DFT results

| crystal | space group | system | method | result |
|---|---|---|---|---|
| SmOBr | P4/nmm | (100)-oriented surface, 7.8 Å film | PBEsol | average nearest-neighbor distance ⟨dNN⟩ 2.478 Å; distance between the top and bottom atomic planes of the slab 5.825 Å; minimum atomic pair distance r_min 2.162 Å |
| ScZrZn₃ | - | slab model of the (010) surface, about 13 Å thick (on the ordered crystal's own axes), with Lu for the outermost Sc | WC | average DOS within approximately ±0.2 eV of the Fermi level 0.724 states/eV per atom |
| Ti₅NbAl₂C₄ | P3m1 | neutral antisite titanium on the aluminum sublattice (next to 6 Al, 3 Nb and 3 Ti), 48-atom cell | vdW-DF2 | average DOS within approximately ±0.4 eV of the Fermi level 0.420 states/eV per atom |
| HfPd2Cu | Pmmn | (100) surface, 9.1 Å film | r2SCAN | average DOS within approximately ±0.2 eV of the Fermi level 0.488 states/eV per atom |
| double perovskite Cs₂NaYCl₆ | - | selenium substituting for chlorine, 1 in 24 | HISS | net magnetic moment of the simulation cell (spin only) 1 μ_B; highest spin moment of any atom 0.720 μ_B |
| NaSbS₂ | - | slab model of the (001) surface, about 11 Å thick, with Tl for the outermost Na | HSE06 | calculated direct band gap 0.727 eV |
| Sc₅SiS₅ | C2/m | - | r²SCAN+D3(BJ) | atomic volume 19.4 A^3/atom |
| akimotoite (MgSiO3) | R-3 | Ta substituting for Mg, 1 in 8 | r2SCAN | net magnetic moment of the simulation cell (spin only) 3 μ_B |